DFT results

Calculations on rock-salt NpSe with DFT (LDA) (remark: doubtful: it includes the strain energy of another functional's geometry) yield a ΔEf of -0.7 eV per atom. With DFT (PBEsol), we obtain for MgAu5Cu4 (P4/mmm) a ΔEf of -0.2 eV per atom.